First-principles data

compound  space group  method  ε″ (interband, 0.5 eV)  ε″ (interband, 0.75 eV)  ε″ (interband, 1 eV)  ε″ (interband, 1.25 eV)  ε″ (interband, 1.5 eV)  ε″ (interband, 2 eV)
Sc3RhZn8  R3m  r2SCAN  83  56  36  36  25  20
ordered Ba₀.₇₅Sr₀.₂₅Mg₂  R3m  r2SCAN  77  65  37  19  18  7.3